{"compound": "single Ni adatom on a (1×1) Ni monolayer on Cu(111)", "method": "PBEsol", "remark": "the same calculation in r2SCAN+rVV10 missed its lab check on metal adatoms; the added element's arrangement is assumed", "adsorption energy from the free atom (negative if bound) [eV]": -4.287}